Calculated properties

crystal; case; method; remark; ground-state IAO charge of Ge [e]
Ge(110) with an overlayer of GeO2; "Ge atom (bonded to 4 O at 1.73 to 1.74 Å; 5.4 Å into the amorphous GeO2 from the interface) in a stack"; hybrid DFT (HSE06); one small model of the interface; 1.70